DFT results

trigonal MgCdZnSe3 in P3m1, no. 156
functional: DFT (PBEsol)
formation energy: -0.69 eV atom⁻¹